Computed values

r²SCAN predicts that tetragonal Au2CuIn in No. 119 has a formation energy from the elements of -0.11 eV per atom.

r²SCAN predicts that tetragonal MgAgIn in No. 107 has a formation energy from the elements of -0.12 eV per atom.

r²SCAN gives orthorhombic Fe2Rh5Al in No. 55 a formation energy from the elements of -0.37 eV per atom.

r²SCAN+U predicts that triclinic Mo3O4(PO4)3 in No. 2 has a formation energy from the elements of -2.17 eV per atom.

r²SCAN gives rhombohedral Sc3Ir4Ga in No. 166 a formation energy from the elements of -0.98 eV per atom.

r²SCAN predicts that La2Ni4CuGa3 in P-4m2 has a formation energy from the elements of -0.46 eV per atom.

r²SCAN predicts that monoclinic MgPtSi2 in No. 11 has a formation energy from the elements of -0.47 eV per atom.

r²SCAN gives rhombohedral Ba4Au3 in No. 166 a formation energy from the elements of -0.68 eV per atom.

r²SCAN+U gives tetragonal Ba3MnO5 in No. 140 a formation energy from the elements of -2.64 eV per atom.

r²SCAN+rVV10 predicts that trigonal YbY2Te3 in No. 164 has a formation energy from the elements of -1.65 eV per atom.

r²SCAN predicts that hexagonal La3CoIn in No. 194 has a formation energy from the elements of -0.34 eV per atom.

r²SCAN predicts that Cs2RbHg3F12 in C2 has a formation energy from the elements of -1.90 eV per atom.